{"formula": "amorphous InGaZnO4 with a low mass density of 5.53 g cm⁻³", "case": "O atom (neighbours Zn at 2.00 Å (which has 4 O), Zn at 2.06 Å (5 O), Zn at 2.12 Å (4 O), In at 2.17 Å (6 O); 3.56 Å from the defect) at an O vacancy holding one H (charge 0; as H on metal; the missing O was bonded to 1 In, 1 Ga and 2 Zn; nearest metals Ga at 1.9 Å, Zn at 2.0 Å, In at 2.2 Å, Zn at 2.7 Å and Ga at 3.5 Å)", "xc": "DFT-r2SCAN", "remark": "a learned potential made the glass; it may ionize in a larger cell; this form is never the stable one in HSE06", "net s spin on the atom (in its PAW sphere) [electrons]": 0.011, "net p spin on the atom (in its PAW sphere) [electrons]": 0.049}